When Cd4HgS4Se [R3m, No. 160] is calculated with PBEsol, the enthalpy of formation is -0.5 eV per atom.
When Li2Na2P2Sr [R-3m, No. 166] is calculated with WC, the enthalpy of formation is -0.7 eV per atom.